monoclinic RaCeCl4 (space group C2/c, No. 15) by DFT-HSE06 => calculated band gap 0.99 eV
monoclinic Ni6Rh2Pt (space group C2/m, No. 12) by DFT-HSE06 => calculated band gap 0.00 eV
orthorhombic InV2O5 (space group Cmcm, No. 63) by DFT-HSE06 => calculated band gap 0.00 eV
rhombohedral Sc4CoRh2Pd (space group R-3m, No. 166) by DFT-r2SCAN => calculated band gap 0.00 eV
monoclinic LaICl2 (space group P21/m, No. 11) by DFT-HSE06 => calculated band gap 4.08 eV
hexagonal Sr6Sn2Ge (space group P-62m, No. 189) by DFT-r2SCAN => calculated band gap 0.00 eV
tetragonal Mg2SiS4 (space group I-42m, No. 121) by DFT-HSE06 => calculated band gap 4.77 eV
hexagonal CsVCl3 (space group P63/mmc, No. 194) by GW (G0W0 from r2SCAN) => calculated band gap 4.59 eV
cubic CsRe(CN)3 (space group Fm-3m, No. 225) by DFT-HSE06 => calculated band gap 0.00 eV
monoclinic C14H12MnN6O6 (space group P21/c, No. 14) by DFT-HSE06 => calculated band gap 3.00 eV
Ag3ReBr7 (space group Cm) by r2SCAN+rVV10 => calculated band gap 1.36 eV
orthorhombic BiSc2TaO8 (space group Cmmm, No. 65) by DFT-HSE06 => calculated band gap 1.90 eV
monoclinic NiV2Se6 (space group C2/m, No. 12) by DFT-HSE06 => calculated band gap 0.00 eV
monoclinic Ca6Si2NH (space group P21/c, No. 14) by DFT-r2SCAN => calculated band gap 1.04 eV
cubic Ba2CrUO6 (space group Fm-3m, No. 225) by DFT-HSE06 => calculated band gap 3.80 eV
AgSe (space group C2/c) by DFT-HSE06 => calculated band gap 0.00 eV